Q: What does DFT-r2SCAN give for Ag$_{14}$AuIn (Amm2)?
A: The heat of formation is -0.03 eV per atom.

Q: What does DFT-r2SCAN give for Ta$_3$Rh (Pm-3n)?
A: The heat of formation is -0.36 eV per atom.